First-principles data

MeSO3H adsorbed on bare Co(0001), intact molecule, surface coverage 1.19 nm^-2; r2SCAN+rVV10 (remark: at best metastable, as a reacted form is lower in r2SCAN+rVV10); min. d(O–Co), adsorbate O to surface Co 2.10 Å; largest adsorption-induced change in S-O bond length -0.037 Å; largest adsorption-induced change in O-H bond length 0.034 Å